Simulation summary

rSCAN run on Pd-Cu-Sn compound Pd2CuSn (P-6m2) finished: theoretical E_g = 0.00 eV
PBEsol run on MgGe2ZnO4 (P3m1) finished: theoretical E_g = 0.71 eV
PBEsol run on lead zirconium selenide PbZrSe3 (P63/mmc) finished: theoretical E_g = 0.00 eV
HSE06@PBE run on gallium aluminum phosphide Ga2AlP3 (P3m1), +2% biaxial strain in the (0001) plane, other dimensions held finished: theoretical E_g = 2.21 eV